LAK gives the (0001) surface of β-tin nitride (8.7 Å film) (remark: doubtful: it includes the strain energy of another functional's geometry) a surface energy of 1.86 J/m2. PBEsol predicts that the (11-20) surface of HfZr (space group #187) (7.9 Å film) has a surface energy of 1.93 J/m2. PBE gives the (010) surface of brookite titanium dioxide (13.8 Å film) (remark: doubtful: it includes the strain energy of another functional's geometry) a surface energy of 0.91 J/m2. In experiments on TiO2 (brookite, Pbca), the mean surface energy is 1 J/m² (calorimetry). MACE-MPA-0 (machine-learned potential) predicts that the (010) surface of PtPd5Si3 (space group #38) (22.2 Å film) has a surface energy of 1.42 J/m2. PET-MAD-S 1.6+D3(BJ) (machine-learned potential) gives the (11-20) surface of InGaN2 (space group #156) (10.1 Å film) a surface energy of 1.59 J/m2. PBEsol gives the (110) surface of Fe3NiB2 (space group #42) (5.4 Å film) a surface energy of 2.93 J/m2. PBE predicts that the (101) surface of CoNiSi4 (space group #123) (12.3 Å film) (remark: doubtful: it includes the strain energy of another functional's geometry) has a surface energy of 1.34 J/m2. PBEsol predicts that the (100) surface of BVS4 (space group I-4) (12.6 Å film) has a surface energy of 0.23 J/m2. MEAM (force field) predicts that the (111) surface of L12 FePd3 (6.6 Å film) has a surface energy of 1.78 J/m2. PET-MAD-S 1.6 (machine-learned potential) predicts that the (11-20) surface of SnGe4STe4 (space group #160) (4.2 Å film) has a surface energy of 0.20 J/m2. PET-MAD-S 1.6 (machine-learned potential) predicts that the (010) surface of NbVO5 (space group #8) (3.7 Å film) has a surface energy of 0.57 J/m2. PBEsol predicts that the (101) surface of ThCr2Si2-type SrCo2P2 (space group #139) (10.6 Å film) has a surface energy of 1.31 J/m2. PBEsol predicts that the (111) surface of IrAl3 (space group Pm-3m) (8.9 Å film) (remark: doubtful: the k-mesh, or the interpolation on it, may be too coarse) has a surface energy of 1.07 J/m2. r2SCAN predicts that the (100) surface of BaAl4 (space group #139) (11.3 Å film) has a surface energy of 0.84 J/m2. r2SCAN predicts that the (10-10) surface of hexagonal indium nitride (6.2 Å film) has a surface energy of 1.34 J/m2. PBEsol gives the (10-10) surface of aluminum sulfide (space group #167) (5.2 Å film) a surface energy of 0.45 J/m2.